Computed values

rev-vdW-DF2 run on CH3 adsorbed on Al-terminated γ-TiAl(110) precovered with 15.3 Al per nm², 1.37 nm² cell finished: Bader charge on the adsorbate (net) = -0.71 e, adsorbate-induced work function change = 0.01 eV, highest-frequency harmonic mode of the adsorbate = 3010 cm-1
rev-vdW-DF2 run on IrCp(CO)2 adsorbed on Ir(211) precovered with 7.7 NH per nm², slab area 1.82 × 10⁻¹⁴ cm² per cell finished: Bader charge on the adsorbate (net) = -0.42 e, adsorbate-induced work function change = 0.35 eV, highest-frequency harmonic mode of the adsorbate = 3086 cm-1
rev-vdW-DF2 run on Si3H8 adsorbed on Si-terminated IrSi(011) (axes b < a < c) precovered with 4.4 PF3 per nm², slab area 1.57 × 10⁻¹⁴ cm² per cell finished: Bader charge on the adsorbate (net) = 0.05 e, adsorbate-induced work function change = 0.04 eV, highest-frequency harmonic mode of the adsorbate = 2162 cm-1
rev-vdW-DF2 run on Mo(C6H6)(CO)3 on C6H6/Mo(110) at a precoverage of 1.7 C6H6/nm², slab area 1.75 × 10⁻¹⁴ cm² per cell finished: Bader charge on the adsorbate (net) = -2.99 e, adsorbate-induced work function change = -0.35 eV, highest-frequency harmonic mode of the adsorbate = 3114 cm-1
rev-vdW-DF2 run on AlCl3 adsorbed on Al-terminated θ-CuAl2(001) precovered with 3.8 (Cp) per nm², 1.83 nm² cell (remark: the surface itself rearranges; the search may have missed a lower arrangement of the layer) finished: Bader charge on the adsorbate (net) = -0.07 e, adsorbate-induced work function change = 0.83 eV, highest-frequency harmonic mode of the adsorbate = 524 cm-1
rev-vdW-DF2 run on NH2NH on CH2CHCHCH2/Ru(0001) at a precoverage of 2.0 CH2CHCHCH2/nm², slab area 1.02 × 10⁻¹⁴ cm² per cell finished: Bader charge on the adsorbate (net) = -0.31 e, adsorbate-induced work function change = -0.52 eV, highest-frequency harmonic mode of the adsorbate = 3366 cm-1
rev-vdW-DF2 run on AlFI adsorbed on Al-terminated D023-ZrAl3(110) finished: Bader charge on the adsorbate (net) = -0.72 e, work function shift on adsorption at 1 adsorbate per 1.47 nm² = 0.29 eV, highest-frequency harmonic mode of the adsorbate = 485 cm-1
r2SCAN+rVV10 run on O3 adsorbed on Ge(110), with one H on each top Ge atom, coverage 0.74 per nm², intact (remark: the gap nearly closes, so it's sensitive to the cell and method; at best metastable, as a reacted form is lower in r2SCAN+rVV10) finished: Bader charge on the adsorbate (net, positive for electron loss) = -0.29 e, VL shift upon adsorption = 0.42 eV
rev-vdW-DF2 run on CHCCHCCHC on Rh(100) finished: Bader charge on the adsorbate (net) = -0.88 e, work function shift on adsorption at 1 adsorbate per 1.16 nm² = -0.57 eV, highest-frequency harmonic mode of the adsorbate = 3006 cm-1
rev-vdW-DF2 run on SiH3CH3/Si-terminated Mo3Si(110) with an I precoverage of 5.9 nm⁻², slab area 1.35 × 10⁻¹⁴ cm² per cell finished: Bader charge on the adsorbate (net) = -0.02 e, adsorbate-induced work function change = 0.00 eV, highest-frequency harmonic mode of the adsorbate = 3022 cm-1
rev-vdW-DF2 run on SiH3CH3 adsorbed on the Co/Si-terminated (100) surface of CoSi precovered with Co at 20.5 nm⁻², slab area 1.17 × 10⁻¹⁴ cm² per cell (remark: a pose with a barely broken bond is lower; an adsorbed state may be short-lived; it may split as it lands) finished: Bader charge on the adsorbate (net) = -0.03 e, adsorbate-induced work function change = -0.19 eV, highest-frequency harmonic mode of the adsorbate = 3018 cm-1
r2SCAN+rVV10 run on TaCl5 on the fluorinated rutile TiO2(110) surface carrying 5.2 terminal and 5.2 bridging F atoms per nm², molecular adsorption, coverage 0.87 nm⁻² (remark: the surface is metastable, as it has a lower form) finished: Bader charge on the adsorbate (net, positive for electron loss) = 0.04 e, VL shift upon adsorption = 0.44 eV